Crystal & Symmetry & Method & Cell volume per atom [A^3/atom] \\
\hline
Zr2HfCN2 & I4/mmm & PBE & 12.3 \\
Li2Fe3B & P4_332 & PBE & 11.0 \\